first intermediate (IM1) in the aqueous reaction of the OH⁻ ion with Si(NH2)F2-N(SiH3)2 (silicon nitride cluster model, Si-N cleavage), 3 further explicit waters, etchant at 1 mol/L, associative path; at this point: adduct | B3LYP-D4/C-PCM | Si-N distance (bond to the leaving group) 1.760 Å | Si-O distance (new bond) 1.695 Å | angle between the new bond and the bond to the leaving group 118 degrees
gaseous Si(NMe2)3, name: tris(dimethylamido)silicon | ωB97X-D3(BJ) | Si-N distance (center to ligand) 1.730 Å | smallest N-Si-N angle 108 degrees | largest N-Si-N angle 110 degrees
first intermediate in the aqueous cleavage of the Si-N bond of SiF3-N(SiH3)2 (a cluster model of silicon nitride) by H3PO4 with H3O⁺, 3 further explicit waters, etchant at 1 mol/L, its parts already together, associative path; at this point: adduct | B3LYP-D4/C-PCM | Si-N distance (bond to the leaving group) 1.722 Å | Si-O distance (new bond) 1.820 Å | angle between the new bond and the bond to the leaving group 91 degrees
second transition state for Si–N bond breaking in aqueous silicon nitride etching by H2O with the aid of H2SO4 (cluster model SiF3-NHSiH3), 3 further explicit waters, etchant at 1 mol/L, its parts already together, associative path; at this point: H transfer | B3LYP-D4/C-PCM | Si-N distance (bond to the leaving group) 1.780 Å | magnitude of the imaginary frequency 912 cm-1